BaSr3Ge2Se8 in Pm by r²SCAN → Ba–neighbour distance averaged over the 11 closest atoms 3.531 Å, Sr–neighbour distance averaged over the 11 closest atoms 3.513 Å